Computed values

With r2SCAN ΔSCF on r2SCAN+rVV10 geometries, we obtain for a Mo atom (bonded to 2 O and 2 Cl, and to As of the surface) of intact adsorbed MoO2Cl2 on bare In₀.₅Ga₀.₅As(110) surface (surface coverage 0.69 nm⁻²) (remark: its lab check passed, but had no case like this; the alloy is an ordered stand-in; its calibration, in a metal, may not carry over; less sure, as electrons probably drifted into a level that the hole pulls down; functionals disagree widely; less sure for a transition metal in a compound) an EB(Mo 3d5/2) (adsorbate-free surface E_vac = 0, calibrated to one experimental line) of 235.98 eV.